Computed values

r2SCAN on HSE06 geometries predicts that the manganese–boron complex (MnGa–BGa) in wurtzite GaN (charge +2, spin 1, about Cs symmetry, nucleus: Ga with 4 N at 1.94 to 2.02 Å, 3.18 Å from the atom with the most spin, mean of 2 alike) has a ⁶⁹Ga quadrupole coupling constant of 17.7 MHz and a spin density integrated over the atom's Voronoi cell of 0.007 electrons. DD-PBE0 on HSE06 geometries gives the titanium–beryllium complex (TiGa–BeGa) in monoclinic Ga2O3 (charge +1, spin 1/2, on the Ga site with 4 O at a mean 1.84 Å and the Ga site with 6 O at a mean 2.00 Å, about Cs symmetry, nucleus: Ga with 4 O at 1.83 to 1.88 Å, 3.35 Å from the atom with the most spin, mean of 2 alike) a ⁶⁹Ga quadrupole coupling constant of 20.8 MHz and a spin density integrated over the atom's Voronoi cell of 0.000 electrons.